* N/Rh(100) with 0.9 N atoms nm⁻² adsorbed on the originally clean surface, reaction 1/2 N2(g) → N(surface), simulation cell with a 1.15 nm² cross-section parallel to the surface: rev-vdW-DF2//r2SCAN+rVV10 (remark: r2SCAN+rVV10 missed its lab check) mean reaction energy between zero coverage and this coverage -0.59 eV
* Ge(111), with one Cl on each top Ge atom, after adsorbing 14.4 O per nm², reaction O(g) → O(surface), 1.25 nm² cell: rev-vdW-DF2//r2SCAN+rVV10 (remark: r2SCAN+rVV10 missed its lab check on metals; a rebuilt layer, which a real surface needn't reach) mean reaction energy between zero coverage and this coverage -5.36 eV
* initially bare SrO-terminated tetragonal SrTiO₃(001) surface with 2 Br in place of each of 2.5 O per nm², reaction O(surface) + 2 HBr(g) → 2 Br(surface) + H2O(g), simulation cell with a 1.21 nm² cross-section parallel to the surface: r2SCAN+rVV10 (remark: not checked against measurements; a rebuilt layer, which a real surface needn't reach) mean reaction energy between zero coverage and this coverage -3.26 eV, mean differential reaction energy over the coverage step from 0.8 per nm² to this coverage -2.94 eV
* rearranged form of bare β-Si3N4(0001), after adsorbing 5.3 H per nm², reaction H(g) → H(surface), 1.50 nm² cell: r2SCAN+rVV10 (remark: not checked against measurements; a rebuilt layer, which a real surface needn't reach; its edge-sharing tetrahedra may be unusually reactive) mean reaction energy between zero coverage and this coverage -3.65 eV
* initially bare rutile GeO2(110), after replacing 0.9 O per nm² by 2 Br each, reaction O(surface) + Br2(g) → 2 Br(surface) + 1/2 O2(g), 1.07 nm² cell: r2SCAN+rVV10 (remark: not checked against measurements; sensitive to the slab's thickness) mean reaction energy between zero coverage and this coverage 0.12 eV
* GaN(101̄0) whose top Ga and N atoms carry one OH and one H respectively, after adsorbing 8.1 HCl per nm², reaction HCl(g) → HCl(surface, split or whole), simulation cell with a 0.99 nm² cross-section parallel to the surface: RPBE//r2SCAN+rVV10 (remark: not checked against measurements; a rebuilt layer, which a real surface needn't reach) mean reaction energy between zero coverage and this coverage -0.63 eV, mean differential reaction energy over the coverage step from 6.1 per nm² to this coverage -0.66 eV
* initially bare GaAs(110), after adsorbing 4.4 F per nm², reaction F(g) → F(surface), 1.35 nm² cell: r2SCAN+rVV10 (remark: this method missed its lab check on metals; a rebuilt layer, which a real surface needn't reach) mean reaction energy between zero coverage and this coverage -4.39 eV
* H-passivated 4H-SiC(0001̄), one H on each outermost C, after 6.1 O per nm² have been taken up, reaction 1/2 O2(g) → O(surface), simulation cell with a 0.98 nm² cross-section parallel to the surface: RPBE//r2SCAN+rVV10 (remark: r2SCAN+rVV10 missed its lab check on metals; a rebuilt layer, which a real surface needn't reach; on the hexagonally stacked one of this polytype's two terraces; this coverage is unstable against its neighbours, or a lower structure was missed) mean reaction energy between zero coverage and this coverage -2.01 eV, mean differential reaction energy over the coverage step from 2.0 per nm² to this coverage -2.17 eV
* initially bare Ag(111), after adsorbing 4.6 O per nm², reaction H2O(g) → O(surface) + H2(g), 0.86 nm² cell: r2SCAN+rVV10 (remark: this method missed its lab check; a rebuilt layer, which a real surface needn't reach) mean reaction energy between zero coverage and this coverage 1.90 eV
* Si(110) with one H on every top Si atom after H→I exchange of 0.8 per nm², reaction H(surface) + HI(g) → I(surface) + H2(g), simulation cell with a 1.25 nm² cross-section parallel to the surface: HSE06//r2SCAN+rVV10 (remark: r2SCAN+rVV10 missed its lab check on metals) mean reaction energy between zero coverage and this coverage -0.63 eV
* 9.8 Br atoms nm⁻² on initially bare Si₀.₅Ge₀.₅(100) with p(2×2) buckled dimers, reaction Br(g) → Br(surface), simulation cell with a 1.23 nm² cross-section parallel to the surface: r2SCAN+rVV10 (remark: this method missed its lab check on metals; a rebuilt layer, which a real surface needn't reach; one random arrangement of the alloy) mean reaction energy between zero coverage and this coverage -2.97 eV
* initially bare Mo(211), after adsorbing 6.2 Br per nm², reaction 1/2 Br2(g) → Br(surface), 0.97 nm² cell: RPBE//r2SCAN+rVV10 (remark: r2SCAN+rVV10 missed its lab check; r2SCAN+rVV10's magnetism here may be an artefact) mean reaction energy between zero coverage and this coverage -2.33 eV, mean differential reaction energy over the coverage step from 4.1 per nm² to this coverage -1.61 eV
* C54-type TiSi₂(001), clean and reconstructed, after O adsorption at 5.1 nm⁻², reaction 1/2 O2(g) → O(surface), simulation cell with a 1.57 nm² cross-section parallel to the surface: RPBE//r2SCAN+rVV10 (remark: not checked against measurements; a rebuilt layer, which a real surface needn't reach) mean reaction energy between zero coverage and this coverage -3.55 eV, mean differential reaction energy over the coverage step from 3.8 per nm² to this coverage -3.59 eV
* rearranged form of fluorinated α-Al2O3(1-102), with terminal F and bridging F, after replacing 1.6 O per nm² by 2 F each, reaction O(surface) + F2(g) → 2 F(surface) + 1/2 O2(g), simulation cell with a 1.22 nm² cross-section parallel to the surface: r2SCAN+rVV10 (remark: not checked against measurements; a rebuilt layer, which a real surface needn't reach) mean reaction energy between zero coverage and this coverage -5.05 eV
* rearranged form of bare monoclinic HfO2(001), after adsorbing 11.4 HBr per nm², reaction HBr(g) → HBr(surface, split or whole), 1.05 nm² cell: rev-vdW-DF2//r2SCAN+rVV10 (remark: not checked against measurements; a rebuilt layer, which a real surface needn't reach) mean reaction energy between zero coverage and this coverage -1.08 eV, mean differential reaction energy over the coverage step from 8.5 per nm² to this coverage -0.53 eV
* Br/Ir(100) with 3.4 Br atoms nm⁻² adsorbed on the originally clean surface, reaction Br(g) → Br(surface), simulation cell with a 1.18 nm² cross-section parallel to the surface: rev-vdW-DF2//r2SCAN+rVV10 (remark: r2SCAN+rVV10 missed its lab check) mean reaction energy between zero coverage and this coverage -3.25 eV